surface reaction H2O2_ads → OOH_ads + H_ads on single-crystal Ir(111)
functional: harmonic transition-state theory on rev-vdW-DF2
remark: this method missed its lab check on barriers; further bonds break past the saddle
base-10 logarithm of the forward reaction rate constant in s⁻¹ at 200 °C: 8.3
base-10 logarithm of the forward reaction rate constant in s⁻¹ at 300 °C: 9.1
base-10 logarithm of the forward reaction rate constant in s⁻¹ at 400 °C: 9.6
log10 of the reverse rate constant in s⁻¹ at 300 °C, per site at unit coverages: 7.6
log10 of the reaction probability per gas-surface collision at 300 °C: -1.1